Computed values

Zr2ON2 (C2/m) | r²SCAN | bulk modulus 221 GPa
Mg5Pd (P-62m, No. 189) | r²SCAN | bulk modulus 56 GPa
Cu8Si (I4/mmm, No. 139) | r²SCAN | bulk modulus 166 GPa
AgMg2AlSe4 (I-42m, No. 121) | r²SCAN | bulk modulus 54 GPa
double perovskite Ca2FeTaO6 | r2SCAN+U | bulk modulus 177 GPa
C4S2F12 (P2_1/c, No. 14) | r2SCAN+rVV10 | bulk modulus 15 GPa
Al3Se4 (R-3m, No. 166) | r2SCAN+rVV10 | bulk modulus 45 GPa
IrCuGe24Si32P6 (P1, No. 1) | r²SCAN | bulk modulus 86 GPa
TiNbB4 (P6/mmm, No. 191) | r²SCAN | bulk modulus 278 GPa
Ba7Cu24SnO32 (Fmm2) | r2SCAN+U | bulk modulus 76 GPa
Rb7Na4PbCe4F24 (P2) | r2SCAN+U | bulk modulus 37 GPa
Ca3Hg2 (P4/mbm) | r2SCAN+rVV10 | bulk modulus 36 GPa